First-principles data

According to r2SCAN meta-GGA, InMo2N3 in Cmcm has a calculated band-gap energy of 0.0 eV.

At the r2SCAN meta-GGA level, CsRuO4(O2)Cl in P1 shows a calculated band-gap energy of 0.8 eV.